BaPtZn₂Ge (#107) / r²SCAN / formation energy: -0.59 eV/atom
RuPd₇ (#225) / r²SCAN / rigidity modulus: 53.0 GPa / E-modulus: 145 GPa / Poisson's ratio σ: 0.37 / mass density: 11.8 g/cc / bulk modulus: 185 GPa / universal anisotropy: 1.9
LaMg2Ni9 (R-3m) / r²SCAN / ε_1 at 633 nm: -7.8 / ε″(633 nm): 23
PrAl2Si2 (P-3m1) / r²SCAN / optical reflectivity R at 450 nm: 49 % / optical reflectivity R at 550 nm: 45 % / optical reflectivity R at 633 nm: 43 % / optical reflectivity R at 650 nm: 43 %
FrVI₃ (#194) / r²SCAN+U+rVV10 shifted to the HSE06 gap / n_o(589 nm): 2.03 / real part of the refractive index for E ∥ c at 589 nm: 2.06
DyMnO3 (Pnma) / HSE (remark: 4f levels left out) / calculated energy gap: 1.91 eV
SrScRuO₆ (#149) / r²SCAN / imaginary part of the dielectric constant due to interband transitions at 0.5 eV: 12 / imaginary part of the dielectric constant due to interband transitions at 0.75 eV: 0.40 / imaginary part of the dielectric constant due to interband transitions at 1 eV: 0.06 / imaginary part of the dielectric constant due to interband transitions at 1.25 eV: 1.9 / imaginary part of the dielectric constant due to interband transitions at 1.5 eV: 4.5 / imaginary part of the dielectric constant due to interband transitions at 2 eV: 9.0
MgPd7As2 (I4/mmm) / r²SCAN / mean Bader effective charge Q_B of Mg: 1.62 e / mean Bader effective charge Q_B of Pd: -0.28 e / mean Bader effective charge Q_B of As: 0.17 e
Hf₃Pd₂Ga₄ (#12) / r²SCAN / formation energy: -0.63 eV/atom
RhNbO₄ (#65) / r²SCAN / incompressibility: 248 GPa
Sc₅Au₄Ga (#123) / r²SCAN / optical reflectivity R at 450 nm: 37 % / optical reflectivity R at 550 nm: 41 % / optical reflectivity R at 633 nm: 48 % / optical reflectivity R at 650 nm: 49 %
Fe₈As (#139) / r²SCAN / net magnetization: 2.28 T / spin polarisation P(E_F): -49 %
YIr₂GeSi (#129) / r²SCAN / formation energy: -1.01 eV/atom
Mn2Al4Si5O18 (Cccm) / r²SCAN+U / bulk-to-shear modulus ratio: 2.74 / longitudinal wave velocity: 8.66 km/s / transverse speed of sound: 4.29 km/s / Debye-averaged speed of sound: 4.81 km/s / characteristic Debye temperature Θ: 597 K / minimum phonon thermal conductivity: 1.7 W/m-K
V₄CuAlC₂ (#187) / r²SCAN / C11: 338 GPa / C12: 124 GPa / C13: 116 GPa / C33: 317 GPa / C44: 94.5 GPa
Y₂Ni₄Ge₃Si (#115) / r²SCAN / shortest Ni–Ge distance: 2.33 Å / shortest Ni–Si distance: 2.33 Å / shortest Y–Ge distance: 3.06 Å